DFT results

Crystal, Space group, Theory, Remark, Result
CO2, Pnma, r²SCAN+D3(BJ), doubtful, a-axis lattice constant 9.054 Å; b-axis length 5.091 Å
CaPbTe₂, #123, PET-MAD-S 1.6 (machine-learned potential), without LO-TO splitting, top zone-centre optical mode 146 cm⁻¹
Au4Cu2Li3, C2/m, SOGGA, -, calculated band gap 0.00 eV
Cd₂Al, #71, HSE06, -, density of states N(E) averaged over approximately EF ± 0.2 eV 0.279 states/eV per atom; average vF 14.36 10⁵ m/s
Nb4Au, Fmmm, PET-OMAD-S (machine-learned potential), -, atomic volume 17.3 Å³ per atom
Co₂CuSi₂, #160, PBEsol, "doubtful: the average over energy may be far from the value at the Fermi level itself, and can even change the other way", density of states N(E) averaged over approximately EF ± 0.2 eV 0.550 states/eV per atom
Mn₄PtNi₅, #12, SevenNet-0 (machine-learned potential), -, bulk modulus 127 GPa
Cs₂AuAs, #63, r2SCAN, -, harmonic mean of the directional hole effective masses 0.982 m_e; Hill-averaged shear modulus GH 5.80 GPa; VRH Young's modulus 15.70 GPa; Poisson's ratio (Hill) 0.352; longitudinal acoustic velocity (polycrystalline average) 2.057 km s⁻¹